* tetragonal lanthanum oxyfluoride (space group #129), vacant F site (Va$_{F}$): r2SCAN with HSE06 band edges (remark: further charges may be stable) transition level above valence band (+1/0) 4.20 eV, transition level below conduction band (+1/0) 2.16 eV, transition level above valence band (0/-1) 5.33 eV, transition level below conduction band (0/-1) 1.03 eV
* dmitryivanovite (monocalcium aluminate), H interstitial (H$_{i}$): DD-RSH-CAM transition level above valence band (+1/-1) 6.12 eV, transition level below conduction band (+1/-1) 2.41 eV
* monoclinic NbCuO$_3$ (space group #14), Cu-on-Nb antisite defect (Cu$_{Nb}$): r2SCAN with HSE06 band edges (remark: further charges may be stable) transition level above valence band (-2/-3) 1.26 eV, transition level below conduction band (-2/-3) 0.56 eV, transition level above valence band (-3/-4) 1.45 eV, transition level below conduction band (-3/-4) 0.37 eV
* C2H6O2 (space group P212121), O vacancy, site 4a at 0.01 0.65 0.89: DD-RSH-CAM transition level above valence band (+2/0) 3.50 eV, transition level below conduction band (+2/0) 6.99 eV, transition level above valence band (0/-1) 9.71 eV, transition level below conduction band (0/-1) 0.78 eV
* monoclinic hafnium oxide, F substitutional on O adjacent to a Lu substitutional on Hf (F$_{O}$–Lu$_{Hf}$): r2SCAN meta-GGA transition level above valence band (0/-1) 4.80 eV
* β-indium monoselenide, P substitutional on Se (P$_{Se}$): HSE06 hybrid DFT transition level above valence band (0/-1) 0.28 eV, transition level below conduction band (0/-1) 0.92 eV
* monoclinic AlGaTe$_3$ (space group #9), Fe substitutional on Ga (Fe$_{Ga}$): HSE06 hybrid DFT transition level above valence band (0/-1) 0.23 eV, transition level below conduction band (0/-1) 1.18 eV
* majindeite (Mo$_3$Mg$_2$O$_8$), Cr substitutional on Mg (Cr$_{Mg}$), on the 2b lattice site, (x, y, z) = (1/3, 2/3, 0): r2SCAN with HSE06 band edges (remark: further charges may be stable) transition level above valence band (+3/+2) 0.57 eV, transition level below conduction band (+3/+2) 1.33 eV, transition level above valence band (+2/+1) 0.76 eV, transition level below conduction band (+2/+1) 1.15 eV, transition level above valence band (+1/0) 1.27 eV, transition level below conduction band (+1/0) 0.63 eV